## monoclinic RbAuS3 (#15)
r²SCAN+rVV10 results
ΔEf: -0.53 eV per atom

## trigonal Rh4Cu2P3 (#164)
r2SCAN results
ΔEf: -0.52 eV per atom

## BaAu2Se2 (I41/amd)
PBE results
density: 7.46 g/cm3
energy above the lowest-energy combination of other phases: -16 meV per atom
cohesive energy (E_coh): 3.54 eV per atom

## orthorhombic MnCrBr6 (#43)
r²SCAN+U results
cell volume per atom: 28.5 Å³/atom